Calculated properties

When Mn3Ni2Pt3 in Immm is calculated with DFT-r2SCAN, the electric field gradient Vzz at Ni is -1.52 ×10²¹ V/m², the electric field gradient asymmetry η at the nickel nucleus is 0.55, the magnitude of the Ni quadrupole coupling constant is 5.94 MHz and the frequency of the uppermost Ni NQR line is 3.12 MHz.
We ran r2SCAN+rVV10 on K₂CuGa₃Se₆ in C2/c and found that its electric field gradient Vzz at Cu is 1.01 ×10²¹ V/m², its electric field gradient asymmetry η at the copper nucleus is 0.69, its magnitude of the Cu quadrupole coupling constant is 5.36 MHz and its frequency of the uppermost Cu NQR line is 2.89 MHz.
We ran r2SCAN+rVV10 on La₄P₃Te in P6₃/mmc and found that its electric field gradient Vzz at Te is 2.82 ×10²¹ V/m² and its electric field gradient asymmetry η at the tellurium nucleus is 0.00.
When YCu₃S₃ in R3̄ is calculated with DFT-r2SCAN, the electric field gradient Vzz at S is 0.89 ×10²¹ V/m², the electric field gradient asymmetry η at the sulfur nucleus is 0.38, the magnitude of the S quadrupole coupling constant is 1.49 MHz and the frequency of the uppermost S NQR line is 0.763 MHz.